Simulation summary

According to PBEsol + Landauer transport, L1₂ Al3Sc Σ11 (113)[1-10] symmetric tilt grain boundary with Co replacing Sc (0.9 solute atoms/nm²) (remark: the same calculation in r2SCAN missed its lab check on pure metals' clean boundaries; the functionals differ widely on the added resistance; what a magnetic solute adds depends strongly on the functional; the functionals differ on the solute's moment; may not be converged; its magnetic state is unsure) has a change in specific resistance relative to the clean grain boundary of 0 fΩ m², an area-specific resistance of 1.71 fΩ m², an average reflection probability R of 49.6 % and a conductance per area from the Landauer formula of 0.2899 ×10¹⁵ S/m².
According to LAK + Landauer transport, Ru substituting for Si at the (113) twin boundary in C54 TiSi2 (1.4 solute atoms per nm², with a the shortest axis and c the longest) (remark: the same calculation in r2SCAN missed its lab check on pure metals' clean boundaries; the solute changed the boundary's structure; may not be converged) has a change in specific resistance relative to the clean grain boundary of 0.25 fΩ m², an area-specific resistance of 1.91 fΩ m², an average reflection probability R of 53.5 % and a conductance per area from the Landauer formula of 0.2808 ×10¹⁵ S/m².
At the LAK + Landauer transport level, Zn substituting for Cu at the (211) twin boundary in θ-CuAl2 (2.71 solute atoms per nm²) (remark: the same calculation in r2SCAN missed its lab check on pure metals' clean boundaries; may include another fault beside the boundary; may not be converged) shows a change in specific resistance relative to the clean grain boundary of 0.018 fΩ m², an area-specific resistance of 0.966 fΩ m², an average reflection probability R of 47.4 % and a conductance per area from the Landauer formula of 0.4905 ×10¹⁵ S/m².
According to PBEsol+SOC + Landauer transport, solute Cl at the Σ11 (113) [1-10] symmetric tilt boundary of a bcc W bicrystal (interstitial impurity, 3.0 impurity atoms per nm²) (remark: the same calculation in r2SCAN missed its lab check on pure metals' clean boundaries; the solute changed the boundary's structure; the functionals differ widely on the added resistance; may not be converged) has a change in specific resistance relative to the clean grain boundary of 0.38 fΩ m², an area-specific resistance of 1.91 fΩ m², an average reflection probability R of 60.4 % and a conductance per area from the Landauer formula of 0.3165 ×10¹⁵ S/m².
According to r2SCAN + Landauer transport, RuAl (CsCl structure) Σ3 (111)[1-10] STGB containing Zn substituted for Al (1.62 solute atoms/nm²) (remark: this method missed its lab check on pure metals' clean boundaries; may not be converged) has a change in specific resistance relative to the clean grain boundary of -0.040 fΩ m², an area-specific resistance of 1.46 fΩ m², an average reflection probability R of 67.0 % and a conductance per area from the Landauer formula of 0.4578 ×10¹⁵ S/m².
At the PBEsol + Landauer transport level, Mo solute at the fcc Cu Σ3 (112)[1-10] STGB (substitutional solute on the Cu site, 6.39 atoms nm⁻²) (remark: the same calculation in r2SCAN missed its lab check on pure metals' clean boundaries; may not be converged) shows a change in specific resistance relative to the clean grain boundary of 0.849 fΩ m², an area-specific resistance of 0.953 fΩ m², an average reflection probability R of 51.8 % and a conductance per area from the Landauer formula of 0.5439 ×10¹⁵ S/m².
According to r2SCAN + Landauer transport, F at the Σ = 9 (221)[1-10] symmetric tilt grain boundary in fcc Ir (substitutional solute on the Ir site, 2.25 atoms nm⁻²) (remark: this method missed its lab check on pure metals' clean boundaries; may not be converged) has a change in specific resistance relative to the clean grain boundary of 0.031 fΩ m², an area-specific resistance of 0.665 fΩ m², an average reflection probability R of 56.6 % and a conductance per area from the Landauer formula of 0.8509 ×10¹⁵ S/m².